DFT results

At the rev-vdW-DF2 level, the step c-[CH2CH2CH2CH2CH2CH2](ad) → c-[CH2CH2CH2CH2CH2CH](ad) + H(ad) on the Si-terminated (112) facet of tetragonal-phase MoSi2 (remark: this method missed its lab check) shows an activation barrier from the adsorbed reactant of 1.35 eV and an energy of the transition state relative to the gas-phase reactant of 0.89 eV.